r2SCAN ΔSCF on r2SCAN+rVV10 geometries gives a surface Zn atom (bonded to 2 O, and to Cl of the adsorbate; 0.1 Å above the adsorbate-free surface's top heavy atom) beside the adsorbed product of the step TiCl3* → TiCl2* + Cl* (earlier: TiCl4 dissociates at its bond to Cl) on bare wurtzite ZnO(10-10) surface (adsorbed at a surface density of 0.75 × 10¹⁴ per cm²) (remark: its lab check passed, but had no case like this; its calibration, in a metal, may not carry over; the product may have lower forms) an EB(Zn 2p3/2) (adsorbate-free surface E_vac = 0, calibrated to one experimental line) of 1027.63 eV.